DFT results

* Sc₂Pd₂HgAu [Amm2, #38]: RPA@r2SCAN energy of formation -0.80 eV/atom
* HfP₂O₆F₂ [P3̄m1, #164]: r2SCAN+rVV10 (remark: doubtful: it includes the strain energy of another functional's geometry) energy of formation -3.07 eV/atom
* LaZn₂Ge₂ [C2/m, #12]: HSE06 hybrid DFT (remark: doubtful: it includes the strain energy of another functional's geometry) energy of formation -0.52 eV/atom
* Mg₄SSeTe₂ [Amm2, #38]: r2SCAN+SOC energy of formation -1.27 eV/atom
* Fe₄Ga₄SiGe [C2/m, #12]: SevenNet-0 (machine-learned potential) (remark: not the ground state) energy of formation -0.28 eV/atom
* Ca₃PbF₈ [Pm3̄m, #221]: DFT (PBEsol) energy of formation -3.55 eV/atom
* Ag2HgPbS2Te2 [Fmm2]: DFT-LDA energy of formation -0.11 eV/atom
* BaIn₂ [Fd3̄m, #227]: r2SCAN meta-GGA energy of formation -0.57 eV/atom
* Ti₂CuPdAl₂ [C2/m, #12]: SevenNet-0 (machine-learned potential) energy of formation -0.50 eV/atom
* ScAsO4 [Cmmm]: DFT (PBEsol) energy of formation -2.19 eV/atom
* Mg₃Y₃CuSi₂ [P6̄2m, #189]: DFT (PBEsol) energy of formation -0.55 eV/atom
* LiIBr₂ [R3̄m, #166]: SevenNet-l3i5 (machine-learned potential) energy of formation -0.90 eV/atom
* Ru₂CuAl₃ [Cmmm, #65]: PET-OMAD-S (machine-learned potential) energy of formation -0.62 eV/atom
* LiFeBr₄ [I4̄, #82]: SevenNet-0 (machine-learned potential) energy of formation -1.00 eV/atom
* Cd₄SSe₂Te [I4̄2m, #121]: PET-MAD-S 1.6+D3(BJ) (machine-learned potential) energy of formation -0.71 eV/atom
* Hf₂Sn [P6₃/mmc, #194]: MS0 energy of formation -0.38 eV/atom